First-principles data

At the r2SCAN level, cubic ordered Mg0.25Zn0.75S (P-43m) (at 600 kelvin) shows a cubic forces at classical thermal displacements percent of harmonic of 28, a four phonon percent of heat carrying phonons scattering of 21 and a tunnelling percent of conductivity of 3.

According to r²SCAN+rVV10 and r²SCAN, trigonal ZrSeS (P3m1) has an electron Frohlich coupling of 1.34, an electron polaron binding of 42 meV, an electron polaron mass of 0.87 m_e, a hole Frohlich coupling of 1.06, a hole polaron binding of 33 meV and a hole polaron mass of 0.53 m_e.

According to r²SCAN + spin-orbit coupling, conduction electrons in hexagonal RbYTe2 (P63/mmc) has a Seebeck coefficient at 300 K (doping 1e+18 per cm³) of -534 μV/K, a Seebeck coefficient at 300 K (doping 1e+19 per cm³) of -338 μV/K, a Seebeck coefficient at 300 K (doping 1e+20 per cm³) of -155 μV/K and a Seebeck coefficient at 300 K (doping 1e+21 per cm³) of -45 μV/K.

According to r2SCAN, LaTeF (P-6m2) (remark: signs depend on the cell's orientation) has a Pockels coefficient (r22) of -7.79 pm/V.